DFT results

GGA-PBEsol run on α-cristobalite SiO2(101) with 4.9 single silanols per nm², band of the C-C stretch of CH2 bonded to two C (mixed with the bend of CH bonded to two C and Ir; the 4th highest in wavenumber of 4 such; one mode per cell) at the reacting site after the step O-H* + Ir(EtCp)(cod) → O-Ir(cod)* + EtCpH (cod = 1,5-cyclooctadiene), 1.6 nm² cell (remark: such values missed their lab check in r2SCAN+rVV10; another conformer than in r2SCAN+rVV10; the product may have lower forms) finished: harmonic wavenumber = 787 cm-1
r2SCAN+rVV10 run on hydroxylated (-111)-oriented monoclinic HfO2 surface with 2.3 × 10¹⁴ terminal and 2.3 × 10¹⁴ bridging OH per cm², band of the O-Si stretch of SiH bonded to Hf and two O (one mode per cell) at the reacting site after the step O-H* + SiH3(NSi2H6) → O-SiH3* + disilazane, 1.3 nm² cell (remark: such values missed their lab check in r2SCAN+rVV10; the product may have lower forms) finished: harmonic wavenumber = 736 cm-1, harmonic wavenumber with D in place of H = 733 cm-1